When Fe3Mn [Pm-3m] is calculated with r2SCAN+rVV10, the density of states within about 0.2 eV of the Fermi energy is 0.619 states/eV per atom, the average band velocity magnitude at E_F is 4.189 10⁵ m/s, the spin polarization near E_F is -53.54 % and the maximum local spin moment is 3.573 μB.
We ran WC on TaVCN [R3m] and found that its density of states within about 0.2 eV of the Fermi energy is 0.428 states/eV per atom and its average band velocity magnitude at E_F is 4.662 10⁵ m/s.
When TiWRu2 [P4/mmm] (-1.5% biaxial strain in the (001) plane) is calculated with PW91, the density of states within about 0.2 eV of the Fermi energy is 0.702 states/eV per atom and the average band velocity magnitude at E_F is 4.759 10⁵ m/s.
We ran r2SCAN+rVV10 on cubic PbBaO3 and found that its density of states within about 0.2 eV of the Fermi energy is 0.369 states/eV per atom.